First-principles data

Formula & Symmetry & Case & Theory & Result \\
\hline
Sr2LiSi3 (010) surface & No. 70 & terminated by Li (out of LiSi2), with Si, 2 Si (out of LiSi2), 4 Sr, LiSi2, Si, Si, LiSi2 and 4 Sr beneath & r²SCAN & vertical relaxation of surface lithium (negative towards the centre of the slab) 0.11 angstrom \\
Al0.933Rh0.067P & F-43m & random alloy & r²SCAN & mean atomic volume 20.4 A^3/atom \\
NaP15 (1-11) surface & No. 2 & terminated by 3 P, with 3 P and 3 P beneath, from the bulk band edges & HSE06 & IP 5.82 eV \\
HfO2 & Pca21 & Ag on Hf's site & HSE06 & luminescence band width at 300 K for capture of an electron by the defect with charge -2 0.68 eV \\
MnCu2AgSe4 (101) surface & No. 121 & terminated by a half-occupied layer of Ag, with Se beneath & r²SCAN & vertical relaxation of surface silver (negative towards the centre of the slab) -1.50 angstrom \\
AgYTe2 (001) surface & No. 113 & terminated by 2 Te, with Y beneath, from the bulk band edges & r²SCAN+rVV10 & IP 4.97 eV \\
Mn2CrGeC (001) surface & No. 140 & CrGe-terminated, with 2 Mn beneath & r²SCAN & workfunction 4.43 eV \\
ordered Cd0.5Zn0.5Te0.25Se0.75 & No. 5 & neutral cadmium vacancy (V_Cd), Cd-rich & r²SCAN+rVV10 & formation energy E_f 3.19 eV \\
InGeO3 & No. 162 & chlorine substituting for oxygen (Cl_O) & DD-RSH-CAM & E(1+/0) - E_VBM 4.04 eV; E_CBM - E(1+/0) 0.05 eV \\
CrSeS & P21/m & - & r²SCAN+rVV10 & magnetic moment at the Cr site 2.47 μB; magnetic moment at the Se site -0.22 μB; magnetic moment at the S site -0.18 μB \\
MgCa2Si2O7 (100) surface & No. 14 & terminated by a half-occupied layer of O, with Ca beneath, from the bulk band edges & r²SCAN & IP 6.48 eV \\
ordered In0.25Al0.75P (210) surface & No. 215 & terminated by a half-occupied layer of Al, with P, Al (out of InAl) and P beneath, from the bulk band edges & r²SCAN & E_vac − E_CBM 4.09 eV \\